crystal & space group & method & result \\
\hline
tetragonal In$_2$AsSe & P4/mmm, No. 123 & r2SCAN meta-GGA & plasma frequency 6.02 eV; rms Fermi velocity 12.4 ×10⁵ m/s; resistivity times mean free path 16.9 ×10⁻¹⁶ Ω m²; lowest plasma frequency 5.96 eV; highest plasma frequency 6.13 eV; resistivity times mean free path along best axis 16.5 ×10⁻¹⁶ Ω m² \\
monoclinic KPrP$_4$O$_{12}$ & P2$_1$, No. 4 & r2SCAN meta-GGA & electron mass (at 13° from the normal to the bc plane) 0.58 m_e; electron mass (along b) 0.62 m_e; electron mass (at 13° from c) 0.64 m_e \\
tetragonal Li$_2$Ti$_2$Ir$_2$GaSi & P$\bar{4}$m2, No. 115 & r2SCAN meta-GGA & resistivity times mean free path along worst axis 15.6 ×10⁻¹⁶ Ω m²; spin polarisation of current -22 % \\
rhombohedral ordered HfAs$_{0.25}$P$_{0.75}$ & R$\bar{3}$m, No. 166 & r2SCAN meta-GGA & calculated band gap 0.00 eV \\